First-principles data

[RPBE] RuAl (CsCl prototype) with Al replaced by W at the Σ5 [001](310) STGB, GB solute coverage = 1.18 atoms nm⁻² (remark: not checked against measurements; the solute's site lies off the boundary plane): segregation energy from the same sort of site in bulk RuAl (negative if bound) (most stable site) = 0.40 eV